PBE gives HfZrTi2O8 in Pm (+1% biaxial strain in the (001) plane) a calculated smallest direct gap of 2.138 eV.

HSE06@PBE predicts that NaNO3 in R3m, no. 160 has a calculated smallest direct gap of 4.686 eV.